MACE-MPA-0 (machine-learned potential) run on ordered Sn₀.₁₂₅Ge₀.₁₂₅Si₀.₇₅ (space group I-4, No. 82), (100) biaxial strain, ε = -1.2% finished: mean atomic volume = 22.3 Å3/atom
HSE06 hybrid DFT run on InGa₄AlP₆ (space group Pmm2, No. 25), ε_[001] = +3%, uniaxial finished: mean atomic volume = 21.4 Å3/atom